ωB97M-V//ωB97X-D3(BJ) gives gaseous Bi(SH)2 (name: bis(sulfanyl)bismuth) a Bi 6p character of the orbital vacated on vertical ionization of 76 %, a S 3p character of the orbital vacated on vertical ionization of 20 % and a root-mean-square (RMS) radius of the orbital from which the electron is removed in vertical ionization of 2.0 Å.